DFT results

C1 Ca1 N1 Zn1 (space group P4/nmm, #129) by PBEsol => lowest zone-center optical phonon frequency (negative if imaginary) 111.1 cm-1
Be2 O3 S3 Sc1 W1 (space group P1, #1) by HSE06 (remark: doubtful: a missing or small moment may come from starting with too little spin, or none) => electronic density of states near the Fermi level (within about 0.2 eV) 0.312 states/eV per atom